First-principles data

Calculations on Hf₅Pb₂O₁₂ [C2] with PBE yield a formation energy of -2.92 eV per atom.
With r2SCAN+rVV10, we obtain for Pb₃Rb₂O₇ [P31m] a formation energy of -1.10 eV per atom.
Calculations on Ru2NbSn [Fm-3m] with PBE yield a calculated band gap of 0.00 eV.
Calculations on V₃Fe₃O₁₀ [P1̄] with r2SCAN+U yield a volume of 10.1 Å³ per atom.
With r2SCAN, we obtain for SrZr4(PO4)6 [R-3] a calculated band gap of 5.22 eV.
Calculations on TiScLa₂O₆ [P2₁/c] with r2SCAN yield a density of 6.01 g/cm³, an energy above competing phases of 9 meV/atom and a cohesive energy of 7.03 eV/atom.
With HSE06, we obtain for Ba₂I₃Br [C2/m] a volume of 55.3 Å³ per atom.
With r2SCAN+U, we obtain for WFeBa₂O₆ [I4/mmm] a net magnetic moment of 0.00 μB per atom.
Calculations on RbK(BF4)2 [R-3m] with r2SCAN yield a volume of 14.4 Å³ per atom.
With r2SCAN+rVV10, we obtain for Ru₂Ba₅O₉Br₂ [P6₃/mmc] a net magnetic moment of 0.00 μB per atom.
Calculations on V₅S₄ [I4/m] with PBE yield a net magnetic moment of 0.00 μB per atom.
With r2SCAN, we obtain for PtBaCl₄ [P4₂/mmc] a volume of 32.1 Å³ per atom.
Calculations on ZnMgCaAs₂ [P3m1] with an optimally tuned hybrid (PBE-based, with a spin-orbit correction) yield a calculated excess of the least direct gap over the band gap, by the optimally tuned hybrid of 0.00 eV.
Calculations on InLiTe₂ [I4/mcm] with r2SCAN yield a net magnetic moment of 0.00 μB per atom.
With r2SCAN, we obtain for MnK₂O₂ [Immm] a calculated band gap of 1.97 eV.
With PBEsol+DMFT at 600 K, we obtain for NiLa₄LiO₈ [Cmmm] a magnetic ions' share of the states at the poorer edge of that gap of 45 %.